r2SCAN+rVV10 gives CF2 adsorbed on fluorinated α-Al2O3(0001), with 15.3 bridging F per nm² (coverage 0.73 per nm², intact) a shortest nonbonded C···F distance between adsorbate C and surface F of 3.07 angstrom and a largest-magnitude change in C-F bond length on adsorption (signed) of 0.001 angstrom.